DFT results

Ir4CuIn4 (Imm2, orthorhombic); r2SCAN; theoretical band gap Eg 0.00 eV
Cu2NiO3 (C2/m, monoclinic); r2SCAN+U; elastic shear modulus 66 GPa; tensile modulus 174 GPa
BaMgTiTe4 (I-4, tetragonal); r2SCAN+rVV10; V/N 36.7 Å3/atom
MnFe4Al3 (I4/mmm, tetragonal), (001) surface; r2SCAN; surface energy σ 2.08 J/m2
YMnTe3 (Pnma, orthorhombic); r2SCAN+rVV10; volumetric mass density 6.25 g/cm³; energy relative to the most stable decomposition products 52 meV per atom; cohesive energy per atom 4.09 eV/atom; electronic DOS g(EF) 0.31 per eV per atom
Sc3MoN5 (P2/m); r2SCAN; V/N 12.2 Å3/atom
YMo4N5 (Pmc21); r2SCAN; volumetric mass density 7.44 g/cm³; energy relative to the most stable decomposition products -3 meV per atom; cohesive energy per atom 5.91 eV/atom; electronic DOS g(EF) 0.23 per eV per atom
Sr3Nb2CS4 (C2/c, monoclinic); PET-OMat, harmonic, on a structure that the potential relaxed and DFT didn't; lowest zone-center optical phonon frequency (MLIP, imaginary shown as negative) 5 cm⁻¹; MLIP highest zone-center phonon frequency without the non-analytical correction 603 cm⁻¹; lowest phonon frequency at cell-doubling wavevectors from a machine-learning potential (negative if imaginary) 3 cm⁻¹; MLIP minimum phonon frequency ω_min (negative if imaginary, otherwise 0) 0 cm⁻¹; upper limit of the phonon spectrum predicted by an ML potential 680 cm⁻¹; average phonon frequency from a machine-learning interatomic potential 209 cm⁻¹
NiAl3Ge3 (Pmm2, orthorhombic); r2SCAN; formation energy from the elements -0.19 eV/atom
ZnSn2Sb2 (R-3m, rhombohedral); r2SCAN+rVV10; V/N 32.0 Å3/atom
SmMnGaAlGe (P4/nmm, tetragonal); r2SCAN; elastic shear modulus 49 GPa; tensile modulus 123 GPa
YFeCuGe2 (P21/m, monoclinic); PBEsol (remark: the magnetic order is undecided); maximum magnetic moment on an individual atom 1.47 Bohr magnetons; μ_0M_s 0.00 T; unsigned degree of spin polarisation at EF 0.00 %; ferromagnetic stabilization energy relative to the lowest competing magnetic order 0.0 meV per magnetic atom
MgMn2ZnSn2 (P4mm, tetragonal); r2SCAN; volumetric mass density 6.05 g/cm³; energy relative to the most stable decomposition products 63 meV per atom; cohesive energy per atom 2.75 eV/atom; electronic DOS g(EF) 0.53 per eV per atom
MoS3 (P-1, triclinic); r2SCAN; formation energy from the elements -0.73 eV/atom; vs experiment: MoS3 (phase not stated): formation enthalpy = -61.2 kcal/mol (298 K)
Rh2GeS5 (P-6m2, hexagonal); r2SCAN+rVV10; volumetric mass density 5.21 g/cm³; energy relative to the most stable decomposition products 259 meV per atom; cohesive energy per atom 4.18 eV/atom; electronic DOS g(EF) 0.24 per eV per atom
AuZn2Bi (Cm, monoclinic); r2SCAN+rVV10; volumetric mass density 11.06 g/cm³; energy relative to the most stable decomposition products 20 meV per atom; cohesive energy per atom 2.56 eV/atom; electronic DOS g(EF) 0.23 per eV per atom